Simulation summary

H transfer to the surface, AlH2(N(CH3)2)* → AlH(N(CH3)2)* + H*, on Mo(110) by r2SCAN+rVV10//rev-vdW-DF2 (remark: this method puts whole depositions too far uphill; a bond is so stretched that an adsorbate may be little more than its pieces) → reaction energy (each species adsorbed separately) -0.19 eV
the reaction Ru(acac)2(CO)2* + H* → Ru(acac)(CO)2* + Hacac* on Ru(0001), Hacac: acetylacetone (enol), acac: acetylacetonate by optB88-vdW//rev-vdW-DF2 (remark: this method puts whole depositions too far uphill) → reaction energy (each species adsorbed separately) -0.97 eV
splitting of chemisorbed Si3H8 into adsorbed SiH3SiHSiH3 and a hydrogen adatom on Si-terminated C54-type TiSi2(111) by rev-vdW-DF2 (remark: not checked against measurements) → reaction energy (each species adsorbed separately) -0.36 eV
SiCl2N(CH3)2* → N(CH3)2* + SiCl2* step on the Si-terminated PtSi(011) surface, indexed with b < a < c by rev-vdW-DF2 (remark: not checked against measurements) → reaction energy (each species adsorbed separately) 0.09 eV